Formula; Space group; System; Theory; Remark; Electron affinity [eV]
SnS2; -; 2D form; r2SCAN; -; 5.24
W2MoS3Se3; -; 2D form; PBE+rVV10L; doubtful; 3.58
Föppl-structure LiO(11-20); -; 4.7-Å-thick slab; PBE; -; 2.48
ZnSnBr6; -; sheet; HSE06@PBE; -; 4.69
orthorhombic Al2GaP2As(010); Imm2; 11.7-Å-thick slab; PBE; -; 4.33
trigonal ZrAsBr; P3m1; 2D form, 3 monolayers; HSEsol; doubtful; 3.41
LiSbSe2; -; sheet, under +1% of biaxial strain in its plane; TPSS; -; 4.51
monoclinic ordered InTe0.5Se0.5; Cm; 2D form, 2 monolayers; PBE+D3(BJ); doubtful; 4.26